First-principles data

We ran optB86b-vdW on a parallel bilayer of CdI2-type PbCl2 on InSe in AbbA BcA stacking (stacking notation starts at the bottom, capitals mark anions, common in-plane lattice imposed on the layers) (remark: not checked against measurements) and found that its electrostatic potential difference (vacuum above minus vacuum below) is 83.0 mV, its rigid-layer shear mode frequency is 13.0 cm⁻¹ and its interlayer breathing mode of rigid layers is 24.2 cm⁻¹. We ran r²SCAN on wurtzite GaN with Ca on 4.17% of the cation sites and Nb on 2.08% of the cation sites (stress-free, one quasi-random Ga45Ca2NbN48 cell) (remark: the same calculation in r2SCAN+rVV10 missed its lab check) and found that its ion-clamped dielectric constant perpendicular to c is 5.54 and its ε∞ (E ∥ c) is 5.71. We ran LDA on TiO$_{2}$:Al,H (rutile, 1 Al_Ti + 1 H_i in 8 f.u.) (pseudomorphic (110) film on MoO$_{2}$, lowest-energy arrangement identified, space group P1, parent rutile axes, a ≤ b) (remark: the same calculation in PBEsol on the r2SCAN+rVV10 structure missed its lab check) and found that its ion-clamped dielectric constant in the a direction is 5.85, its b-axis optical permittivity is 6.00 and its optical permittivity ε$_{∞}$ along c is 7.29. We ran ωB97M-V//r²SCAN+rVV10 on HF on a free-standing MoS$_{2}$ monolayer (non-dissociative adsorption, θ = 0.72 nm⁻²) (remark: not checked against measurements) and found that its E$_{slab}$+ads − E$_{slab}$ − E$_{ads}$,free is -0.13 eV. We ran HSE06 on r²SCAN geometries on a Zn atom (neighbours O at 1.95, 2.00, 2.00 and 2.08 Å; nearest metal In at 2.97 Å; 2.24 Å from the defect) at an O vacancy (charge +1; the missing O was bonded to 2 In, 1 Ga and 1 Zn; nearest metals Zn at 2.2 Å, In at 2.3 Å, In at 2.3 Å, Ga at 2.5 Å and Zn at 3.3 Å) in InGaZnO$_{4}$ in the amorphous state (remark: a learned potential made the glass; the structure isn't a minimum in HSE06; it may ionize in a larger cell; this form is never the stable one in HSE06) and found that its spin-up minus spin-down s-electron count in the atomic PAW sphere is 0.007 electrons, its spin-up minus spin-down p occupancy of the atom's PAW sphere is 0.009 electrons and its d-orbital spin population in the atom's PAW sphere is 0.011 electrons. We ran unimolecular rate theory on PBE0-D3(BJ) on gaseous NiCp(NO) (10 Pa in 100 Pa N$_{2}$) (remark: the same calculation in ωB97M-V missed its lab check on main-group rates) and found that its log10 of an upper bound on the total one-step unimolecular decomposition rate in s⁻¹ at 100 °C is -18.3, its log10 of an upper bound on the total one-step unimolecular decomposition rate in s⁻¹ at 200 °C is -10.2, its log10 of an upper bound on the total one-step unimolecular decomposition rate in s⁻¹ at 300 °C is -5.0, its log10 of an upper bound on the total one-step unimolecular decomposition rate in s⁻¹ at 400 °C is -1.4 and its temperature at which the maximum estimate of the total one-step unimolecular dissociation rate reaches 0.01 s⁻¹ is 380 °C. When C impurity at the fcc-Cu Σ13(320)[001] STGB (energetically preferred interstitial position, 0.69 nm² of boundary area per solute atom) is calculated with r²SCAN (remark: this method missed its lab check), the solute segregation energy, referenced to an interstitial site in bulk Cu (negative values favour segregation) is -0.70 eV. When In on Si's site in alpha-Si3N4 (P31c) (on the 6c site with 4 N neighbours at a mean 1.74 Å) is calculated with HSE (remark: not checked against measurements), the highest stable charge q is 1 e. We ran rev-vdW-DF2//r²SCAN+rVV10 on CF$_{2}$ on an aminated monoclinic HfO$_{2}$(001) slab with 3.8 bridging NH$_{2}$ and 3.8 bridging OH per nm² (non-dissociative adsorption, θ = 0.95 nm⁻²) (remark: not checked against measurements; the surface is metastable, as it has a lower form; at best metastable, as a reacted form is lower in r2SCAN+rVV10; a bond of the surface opens) and found that its E$_{slab}$+ads − E$_{slab}$ − E$_{ads}$,free is -1.37 eV. We ran rev-vdW-DF2 on CO adsorbed on Sc/Si-terminated ScSi(010) (axes c < a < b) (remark: the program warned about an electronic state) and found that its change in zero-point vibrational energy (ZPVE) upon adsorption is 0.05 eV, its total net Bader charge summed over the adsorbate atoms is -1.01 e, its adsorption-induced work function change at a coverage of one adsorbate per 1.16 nm² is 0.46 eV and its ω$_{max}$ of the adsorbate (harmonic) is 1449 cm⁻¹. We ran HSE on H at an interstitial site in amorphous In-Zn oxide (In:Zn = 1:5 at. ratio) (number of atoms: 150, sample index: 1) (remark: a learned potential made the glass; the activation energy is too high, to judge by measurements) and found that its long-range migration barrier from the lowest-energy site, charge state +1 is 1.33 eV. We ran HSE on an O vacancy near the interface of HfO2/SiO2 on Si0.5Ge0.5(001) strained to Si (0.1 Å into the amorphous SiO2 from interface 1, the upper (001) face of Si0.5Ge0.5 against SiO2, at a site bonded to 2 Si) (remark: one site in one model; one charge is only metastable; not converged with the cell's size; this method missed its lab check) and found that its (-1/-2) charge transition level above the VBM of Si$_{0.5}$Ge$_{0.5}$ is 0.95 eV, its distance below the Si$_{0.5}$Ge$_{0.5}$ CBM of the Fermi level at which charge states -1 and -2 have equal formation energy is -0.21 eV, its defect level (-1/-2) above E$_{V}$ of a-SiO$_{2}$ is 5.43 eV, its E$_{CBM}$(a-SiO$_{2}$) − ε(-1/-2) is 2.04 eV, its defect level (-1/-2) above E$_{V}$ of a-HfO$_{2}$ is 4.65 eV and its E$_{CBM}$(a-HfO$_{2}$) − ε(-1/-2) is 0.90 eV. We ran r²SCAN on PBEsol geometries on amorphous-phase Cu$_{65}$N$_{35}$ (melted and then quenched) (remark: some light atoms bonded to each other; partly a metal with trapped N2 molecules; its elements have begun to separate, so it may depend on the cell's size; not fully relaxed; a learned potential made the glass) and found that its D(E$_{F}$) is 0.19 states/(eV atom). When a ruthenium dopant on a hafnium site ($\mathrm{Ru_{Hf}}$) in zircon-type hafnium(IV) silicate is calculated with r²SCAN (remark: the spin is unsure), the number of unpaired electrons in the +2 charge state is 2, the number of unpaired electrons in the +1 charge state is 3, the number of unpaired electrons in the -1 charge state is 5, the number of unpaired electrons in the -4 charge state is 0.0, the local magnetic moment on the Ru atom in charge state +2, within its PAW sphere is 1.27 μ_B and the local magnetic moment on the Ru atom in charge state +1, within its PAW sphere is 2.10 μ_B. We ran r²SCAN on a cadmium dopant on a scandium site ($\mathrm{Cd_{Sc}}$) in L12 scandium trialuminide (remark: not checked against measurements) and found that its trace of the relaxation volume tensor is 5.4 Å³, its biaxial strain coefficient of the formation energy, (001) plane, tensile strain positive is -51 meV/% and its ∂E$_{form}$/∂ε for [100] uniaxial loading with free lateral relaxation, tensile strain positive is -21 meV/%. When an O vacancy in amorphous In-Ga oxide (In:Ga = 1:5) (180-atom sample no. 6, Fermi level at the conduction band minimum, against ½O2) is calculated with HSE06 (relaxed in HSE06) (remark: a learned potential made the glass; not checked against measurements; corrected for the glass's own relaxation), the formation energy of the energetically most favourable site, charge +2 is 2.83 eV. When P on Si's site next to interstitial H in 4H-SiC (P63mc) (in its lowest form at each charge) is calculated with HSE (remark: not checked against measurements), the Ω$_{rel}$ at q = 0 is 0.0 Å³, the strain derivative of the formation energy in charge state 0 under tensile biaxial strain in the (001) plane is 19 meV/%, the dE_f/dε for uniaxial stress ∥ [100] (ε > 0 in tension, q = 0, min. over orientations) is -2 meV/% and the dE_f/dε for uniaxial stress ∥ [100] (ε > 0 in tension, q = 0, max. over orientations) is 12 meV/%. We ran r²SCAN+rVV10 on the reaction Si-Si + NH3 → Si-NH2 + H-Si of one molecule with one Si-Si bond in SiOₓ glass (x = 1.5, simulated as Si$_{44}$O$_{66}$) (at one 2.34 Å bond picked as typical, with the attacked Si bonded to 2 O and 2 Si, and the leaving Si to 4 Si at angles of 96°, 97° and 104° to the bond) (remark: this method missed its lab check on reaction energies; the glass is a bond-switching model) and found that its change in Gibbs free energy on reaction at 1 bar per gaseous species and 25 °C is 1.05 eV, its change in Gibbs free energy on reaction at 1 bar per gaseous species and 400 °C is 1.69 eV and its change in Gibbs free energy on reaction at 1 bar per gaseous species and 900 °C is 2.49 eV. When an adlayer of HCOO on Rh(111) (1.01 nm² cell) is calculated with rev-vdW-DF2, the work function at an adsorbate density of 6.0 nm⁻² is 4.17 eV, the mean Bader charge per adsorbate at 6.0 per nm² is -0.49 e, the work function at an adsorbate density of 7.0 nm⁻² is 4.03 eV, the mean Bader charge per adsorbate at 7.0 per nm² is -0.48 e, the work function at an adsorbate density of 7.9 nm⁻² is 3.90 eV and the mean Bader charge per adsorbate at 7.9 per nm² is -0.47 e. When an In atom (bonded to 5 O; 2.56 Å from the defect) at an O vacancy (charge +2; the missing O was bonded to 3 In; nearest metals In at 1.9 Å, In at 2.2 Å, In at 2.6 Å, In at 3.5 Å and In at 3.7 Å) in amorphous In-Ga-Zn-O (In:Ga:Zn = 10:1:1) is calculated with HSE06 on r²SCAN geometries (remark: such values missed their lab check, which had only other elements; a learned potential made the glass; the structure isn't a minimum in HSE06; includes a lasting rearrangement of the glass), the C_Q (e²qQ/h) of ¹¹⁵In is -336 MHz. When Ca/Ti co-substituted wurtzite AlN with cation-site fractions of 16.7% Ca and 16.7% Ti ((0001) thin film under -1% biaxial strain, one quasirandom Al$_{32}$Ca$_{8}$Ti$_{8}$N$_{48}$ supercell) is calculated with r²SCAN+rVV10, the V/N$_{cation}$ is 23.06 Å³, the axial ratio is 1.599, the mean internal coordinate u is 0.3838 and the mean in-plane stress (tensile positive) is -3.2 GPa. We ran r²SCAN+rVV10 on Hf$_{0.5}$Zr$_{0.5}$O$_{2}$ (polar orthorhombic Pca2₁) doped with Sb on 12.5% of the cation sublattice and charge-balanced by vacancies on 3.12% of O sites (unstressed, one Hf$_{14}$Zr$_{14}$Sb$_{4}$O$_{62}$ SQS, uniform polarization inversion, SA-type oxygen displacement across the cation planes, Pbcm structure on the path) and found that its mean distance moved by the anions relative to the cations is 0.788 Å and its path-averaged Z* per anion is -2.12 e. When substitutional Ni at a lattice site 2.3 Å below the stepped Ru(10-15) surface is calculated with r²SCAN+rVV10 on rescaled rev-vdW-DF2 geometries (remark: the same calculation in rev-vdW-DF2 missed its lab check on pure metals), the energy of substituting an atom from ferromagnetic solid nickel for ruthenium, with the removed atom going to solid ruthenium is 0.35 eV and the impurity segregation energy, E(this site) − E(same site type 3.9 Å deep) is -0.08 eV. When Ga_Mo at the unstable stacking fault along the 1/2[1-11] slip path on (110) in cubic Mo (molybdenum) (Im-3m) is calculated with RPBE on r²SCAN geometries (remark: not checked against measurements), the segregation energy at the site closest to the fault plane (negative = bound) is -0.534 eV.